gaseous Mo(acac)2⁺, quartet, cation of: bis(acetylacetonato)molybdenum
functional: B2GP-PLYP-D3(BJ)//ωB97X-D3(BJ)
doublet–quartet electronic energy gap (ED − EQ): 0.55 eV